1. Ag2CrO6P (space group C2/m): r2SCAN+U effective density of valence states at 300 K 5.6e+19 per cm³, distance to the next valence band of its spin 0.32 eV, distance to the valence top of the other spin 0.43 eV
2. Mg3Ni5O8 (space group R-3m): r2SCAN+U effective density of valence states at 300 K 4.1e+19 per cm³, distance to the next valence band of its spin 0.00 eV, distance to the valence top of the other spin 0.30 eV
3. CrNaO4Rb2 (space group P2_1): r2SCAN+U effective density of valence states at 300 K 8.3e+20 per cm³, distance to the next valence band of its spin 0.00 eV, distance to the valence top of the other spin 2.36 eV
4. Mn2O6SnZn (space group R3): r2SCAN+U effective density of valence states at 300 K 8.9e+19 per cm³, distance to the next valence band of its spin 0.20 eV, distance to the valence top of the other spin 1.70 eV